DFT results

At the r2SCAN on HSE06 geometries level, substitutional B next to an interstitial Mn atom in diamond cubic elemental silicon (Fd-3m, cubic) (charge +1, spin 5/2, about C3v symmetry, nucleus: Si with 1 B at 2.09 Å and 3 Si at 2.39 Å, 4.3 Å from the atom with the most spin) shows a spin density integrated over the atom's Voronoi cell of 0.014 electrons.